Simulation summary

r2SCAN+rVV10 gives C4H10Cl2CuN2O4 (C2/c, monoclinic) a n(C 2p) per atom summed over filled states of 2.3, a mean energy of the filled carbon 2p states measured from the valence band edge of -5.97 eV, a n(O 2p) per atom summed over filled states of 4.9, a mean energy of the filled oxygen 2p states measured from the valence band edge of -4.13 eV, a n(Cl 3p) per atom summed over filled states of 5.6 and a mean energy of the filled chlorine 3p states measured from the valence band edge of -1.66 eV.

r²SCAN gives TlH2PO4 (P-1, triclinic) a n(Tl 6s) per atom summed over filled states of 1.9, a mean energy of the filled thallium 6s states measured from the valence band edge of -2.18 eV, a n(Tl 6p) per atom summed over filled states of 0.4, a mean energy of the filled thallium 6p states measured from the valence band edge of -2.86 eV, a n(H 1s) per atom summed over filled states of 0.4 and a mean energy of the filled hydrogen 1s states measured from the valence band edge of -7.87 eV.